DD-RSH-CAM gives the Cr_Mg defect in MgZn3Se4 (P-43m) (chemically ordered alloy) a minimum Cr–Se interatomic distance in charge state +1 of 2.45 angstrom, a displacement of Cr from the lattice site in charge state +1 of 0.12 angstrom, a minimum Cr–Se interatomic distance in charge state 0 of 2.55 angstrom, a displacement of Cr from the lattice site in charge state 0 of 0.01 angstrom, a minimum Cr–Se interatomic distance in charge state -1 of 2.57 angstrom and a displacement of Cr from the lattice site in charge state -1 of 0.01 angstrom. HSE06 hybrid DFT gives interstitial Cr in 2H-MoSe2 (P63/mmc) a minimum Cr–Se interatomic distance in charge state +2 of 2.54 angstrom, a minimum Cr–Se interatomic distance in charge state +1 of 2.59 angstrom and a minimum Cr–Se interatomic distance in charge state 0 of 2.58 angstrom. DD-RSH-CAM predicts that the Cr_Mg defect in MgZnSe2 (P-4m2) (chemically ordered alloy) has a minimum Cr–Se interatomic distance in charge state +1 of 2.45 angstrom, a displacement of Cr from the lattice site in charge state +1 of 0.10 angstrom, a minimum Cr–Se interatomic distance in charge state 0 of 2.55 angstrom, a displacement of Cr from the lattice site in charge state 0 of 0.02 angstrom, a minimum Cr–Se interatomic distance in charge state -1 of 2.58 angstrom and a displacement of Cr from the lattice site in charge state -1 of 0.04 angstrom.